Calculated properties

nickel monoaluminide (No. 221), random distribution of Ga on the Al sublattice, 6.1 per 100 lattice sites, or 12% of the Al sites
functional: GGA-PBEsol
minimum Ga–Ga nearest-neighbor distance: 2.89 angstrom
closest Ga···Al contact: 2.85 angstrom
closest Ga···Ni contact: 2.47 angstrom
minimum Al–Al nearest-neighbor distance: 2.84 angstrom
closest Al···Ni contact: 2.46 angstrom
minimum Ni–Ni nearest-neighbor distance: 2.84 angstrom

copper dialuminide (No. 140), random distribution of Ga on the Al sublattice, 24.8 per 100 lattice sites, or 37% of the Al sites
functional: GGA-PBEsol
minimum Ga–Ga nearest-neighbor distance: 2.61 angstrom
closest Ga···Cu contact: 2.53 angstrom
closest Ga···Al contact: 2.63 angstrom
minimum Cu–Cu nearest-neighbor distance: 2.40 angstrom
closest Cu···Al contact: 2.52 angstrom
minimum Al–Al nearest-neighbor distance: 2.69 angstrom